Crystal	Space group	System	Method	Remark	Result
Ba1 Bi2	P21/m	-	HSE06, intrinsic part, bands filled at 300 K	-	spin Hall conductivity (HSE06) 173 ħ/e S/cm; SHC for spin along the spin-current direction (HSE06) 143 ħ/e S/cm
NaTlS2	Pna21	-	r2SCANh	-	static k value 9.5
Be4 Se1 Te3	P-43m	temperature: 300, mass of: Be, mass: 24.3	Boltzmann equation in r2SCAN+rVV10, with Be's mass set to 24.3	-	relative coherence contribution to the lattice thermal conductivity at 300 K (BTE, r2SCAN, one element's mass changed) 0.00 %; Γ_4ph/Γ_total of heat-carrying phonons at 300 K (r2SCAN, BTE, mass of one element changed) 11.0 %; phonon mean free path at 50% cumulative lattice thermal conductivity at 300 K (BTE, r2SCAN, one element's mass changed) 191.1 nm; lattice thermal conductivity along the a axis at 300 K from the Boltzmann transport equation in r2SCAN with the atomic mass of one element changed 42.82 W m⁻¹ K⁻¹; r2SCAN lattice thermal conductivity κ_lat in the b direction at 300 K from the Boltzmann transport equation with one element's mass altered 42.82 W m⁻¹ K⁻¹; lattice thermal conductivity along the c axis at 300 K (BTE, r2SCAN, one element's mass modified) 42.82 W m⁻¹ K⁻¹
Ir2 Sc7 Te2	Imm2	-	r2SCAN	-	formation energy per atom -0.98 eV per atom
Ca2FeSbO6	P21/m	(101) surface	r2SCAN	-	IP 4.73 eV
Ag3 As1 Se4	Pmn21	(010) face	r2SCAN+rVV10	-	IP 5.32 eV
Bi2 K2 Pd1	Cmcm	-	HSE06	-	calculated smallest direct band-gap energy Eg,dir 0.85 eV
C3 Hf2 Zr2	C2/c	-	r2SCAN	-	shear modulus G 137 GPa; elastic modulus (E) 328 GPa
Y3Ge3Si2	P-62m	-	r2SCAN	-	shear modulus G 50 GPa; elastic modulus (E) 125 GPa
Ge2 O7 Sr3	P21/c	(21-1) face	r2SCAN+rVV10	-	surface energy σ 0.96 J m⁻²
F6 Mg1 Ni1	R-3	-	r2SCAN+U	-	shear modulus G 40 GPa; elastic modulus (E) 92 GPa
LaCuTeS	P21/c	-	an optimally tuned hybrid with spin-orbit coupling	-	calculated band-gap energy 0.99 eV
TaFeB3	Cmcm	-	r2SCAN	-	density ρ 10.22 g/cm3; E_hull (compound itself excluded from the hull) 37 meV per atom; cohesive energy 6.77 eV per atom; electronic density of states at the Fermi level N(EF) 0.29 per eV per atom
Ba1 O6 Pt1 Te1	P312	-	r2SCAN	-	shear modulus G 41 GPa; elastic modulus (E) 108 GPa
ZrNiAl-type LaPtSn	-	-	r2SCAN	-	formation energy per atom -1.16 eV per atom
In5 Sb3 Sn1 Te1	P1	-	Boltzmann equation in r2SCAN+rVV10	without scattering by electrons	κph anisotropy ratio (max/min, 300 K, r2SCAN-BTE) 1.03; lowest principal lattice thermal conductivity at 300 K from the phonon Boltzmann equation with r2SCAN force constants 5.59 W m⁻¹ K⁻¹; BTE-calculated mean phonon thermal conductivity κph at 300 K using the r²SCAN functional 5.69 W m⁻¹ K⁻¹